Task: estimate the r2SCAN molecular dynamics result for one impact of a neutral 35 eV Ar atom on Si(100)-(2×1), with one Br on each dimer atom (incident along the normal, aimed at a point 0.1 Å from the highest Si atom, on a line that passes 0.77 Å from Br 2.1 Å above the top and 0.10 Å from Si at the top, slab at 0 K, depths below the host's highest atom, negative above it) (remark: one trajectory, not a mean).
Answer: E_kin,proj(t = 32.4 fs) 12.43 eV, E_kin,proj(t = 41 fs) 8.85 eV, E_kin,proj(t = 69.5 fs) 4.74 eV, E_kin,proj(t = 82.8 fs) 4.78 eV, E_kin,proj(t = 95.6 fs) 4.79 eV and E_kin,proj(t = 122.6 fs) 4.81 eV

Task: estimate the r2SCAN molecular dynamics result for one impact of a neutral 35 eV Ar atom on rearranged form of amorphous SiO2 with F (incident along the normal, aimed at a point 0.1 Å from the middle of the widest gap between the top atoms, on a line that passes 1.84 Å from F 0.5 Å below the top and 1.56 Å from O 1.2 Å below the top, slab at 0 K, depths below the host's highest atom, negative above it) (remark: the total energy wasn't well conserved; one trajectory, not a mean; a learned potential made the glass).
Answer: E_kin,proj(t = 33 fs) 26.45 eV, E_kin,proj(t = 38.9 fs) 23.62 eV, E_kin,proj(t = 48.6 fs) 9.16 eV, E_kin,proj(t = 76.9 fs) 1.32 eV, E_kin,proj(t = 207.7 fs) 1.28 eV and E_kin,proj(t = 318.2 fs) 1.43 eV

Task: estimate the r2SCAN molecular dynamics result for one impact of a neutral 30 eV Ar atom on graphite(0001) (incident along the normal, aimed at a point 0.1 Å from the highest C atom, on a line that passes 0.10 Å from C at the top and 1.36 Å from C at the top, slab at 0 K, depths below the host's highest atom, negative above it) (remark: one trajectory, not a mean).
Answer: E_kin,proj(t = 1.1 fs) 30.03 eV, E_kin,proj(t = 6.5 fs) 29.79 eV, E_kin,proj(t = 12 fs) 27.67 eV, E_kin,proj(t = 17.9 fs) 18.48 eV, E_kin,proj(t = 22.5 fs) 9.41 eV and E_kin,proj(t = 29.4 fs) 1.91 eV

Q: What does r2SCAN molecular dynamics give for one impact of a neutral 4 eV Xe atom on bare Pt(111) surface (45° off-normal incidence, aimed along a line 0.94 Å from one top-layer Pt atom and 1.90 Å from another, substrate temperature 0 K, depths relative to the highest substrate atom, negative above it) (remark: the total energy wasn't well conserved; one trajectory, not a mean)?
A: The E_kin,proj(t = 137.1 fs) is 2.49 eV, the E_kin,proj(t = 173.1 fs) is 2.39 eV, the E_kin,proj(t = 245.1 fs) is 2.66 eV, the E_kin,proj(t = 311.1 fs) is 2.73 eV, the E_kin,proj(t = 347.1 fs) is 2.71 eV and the E_kin,proj(t = 419.1 fs) is 2.65 eV.